First-principles data

Compound  Case  Method  Remark  Result
dissociation step *HCOOH → *HCO + *OH on O/Mo(110) with 6.2 O atoms per nm² already on the surface  surface cell area 1.12 nm²  harmonic transition-state theory on optB88-vdW//rev-vdW-DF2  the same calculation in rev-vdW-DF2 missed its lab check on clean surfaces' barriers; the layer rearranges into a higher form than its reference, and a lower one may exist  log₁₀ of the forward rate constant k_f (s⁻¹) at 200 °C 10.4; log₁₀ of the forward rate constant k_f (s⁻¹) at 300 °C 11.0; log₁₀ of the forward rate constant k_f (s⁻¹) at 400 °C 11.3; log10 of the reverse rate constant in s⁻¹ at 300 °C, per site at unit coverages -1.1
SiN(C(CH3)(NCH3))(CH3)_ad → Me-amd_ad + Si_ad at the cobalt (0001) surface  Me-amd: N,N'-dimethylacetamidinate  rev-vdW-DF2  not checked against measurements  surface reaction energy ΔE, each adsorbate in its own cell -0.03 eV
one added water molecule (whole or as two hydroxyls) in amorphous In-Ga oxide (In:Ga = 3:1)  at a site beside a void where it rests at charge 0 as two hydroxyls, with O bonded to In at 2.06 Å, In at 2.16 Å, and O bonded to In at 2.17 Å, In at 2.21 Å  HISS  a learned potential made the glass; not checked against measurements, and a related check on crystals missed; one site in one model; includes a lasting rearrangement of the glass  energy change on splitting the molecule into two hydroxyl groups -0.63 eV
MoOBr3* on Si-terminated Mo5Si3(110)  -  detailed balance with unit sticking on optB88-vdW//rev-vdW-DF2  the same calculation in rev-vdW-DF2 missed its lab check on binding energies  base-10 logarithm of the desorption rate constant in s⁻¹ at 200 °C -17.1; base-10 logarithm of the desorption rate constant in s⁻¹ at 300 °C -10.7; base-10 logarithm of the desorption rate constant in s⁻¹ at 400 °C -6.2
α-cristobalite SiO2(101) with 4.9 single silanols per nm²  reaction La-O-H* + ZrCl4 → La-O-ZrCl3* + HCl (next cycle's ligand exchange; following O-H* + LaCp3 → O-La(C5H5)2* + CpH and then O-La(C5H5)2* + H2O → O-La(C5H5)(OH)* + CpH and then O-La(C5H5)(OH)* + H2O → O-La(OH)2* + CpH; the grafted La is bonded to two O and two OH of the surface), 1.63 nm² cell  r2SCAN+rVV10  the starting surface has a lower form  reaction-induced change in the cell's outward surface dipole, with any gaseous byproduct removed, relative to the surface before the step -0.38 e Å
rutile (TiO2)  Y_Ti defect, N↑ − N↓ equivalent to 1 μB at q = 0 and 0 μB at q = -1  HSE06 + one-dimensional multiphonon theory  depends on the cell's size; other routes probably dominate; such values missed their lab check badly, and real capture can be far faster  direct multiphonon electron capture cross-section at 300 K, charge state 0 8.8e-24 cm²; direct multiphonon electron capture cross-section at 450 K, charge state 0 8.4e-23 cm²; C_n (300 K, direct multiphonon capture, defect charge q = 0 before capture) 1.1e-16 cm³/s; activation energy of the electron capture cross-section near 300 K, charge state 0 0.13 eV
hydroxylated (-111) surface of monoclinic HfO2 with 2.3 terminal and 2.3 bridging OH groups per nm²  surface O atom (bonded to H and Hf, and to Ga of the adsorbate; 0.1 Å above the adsorbate-free surface's top heavy atom) beside the adsorbed product of the step O-GaEt2* + H2O → O-GaEt(OH)* + C2H6 (earlier: GaEt3 binds at O-H and loses Et as C2H6), coverage 0.76 × 10¹⁴ cm⁻²  PBEsol ΔSCF on r2SCAN+rVV10 geometries  its lab check passed, but had no case like this; the product may have lower forms  O 1s core-level binding energy (CLBE, from the surface's pre-adsorption vacuum level, aligned to one measured peak) 537.33 eV; XPS chemical shift of O 1s from the substrate component 1.98 eV
clean InAs(110)  surface In atom (bonded to 3 As, and to N of the adsorbate; 0.2 Å below the adsorbate-free surface's top heavy atom) beside the adsorbed product of the step Hf(NMe2)4 → Hf(NMe2)3* + NMe2*, coverage 0.64 × 10¹⁴ cm⁻²  HSE06 ΔSCF on r2SCAN+rVV10 geometries  its lab check passed, but had no case like this; its calibration, in a metal, may not carry over; the product may have lower forms  In 3d5/2 core-level binding energy (CLBE, from the surface's pre-adsorption vacuum level, aligned to one measured peak) 448.63 eV